Ba2In7Sn (P-4m2), at 1 GPa / r²SCAN / calculated VBM–CBM gap 0.00 eV
InGa3Al4N2P6 (Cm) / vdW-DF3-opt2 / calculated VBM–CBM gap 0.00 eV
MnPtNi2 (P4/mmm), under 2.5 GPa / HSE06 / calculated VBM–CBM gap 0.00 eV
C5H9NO6S (P-1) / LDA / calculated VBM–CBM gap 2.90 eV